MnTa2O6 (Pbcn): theory against experiment

### Curie-Weiss temperature
| source | value | notes |
|---|---|---|
| r2SCAN+U | -11 K | calculated |
| experiment | -22 K | ceramic, Curie-Weiss fit 90-300 K |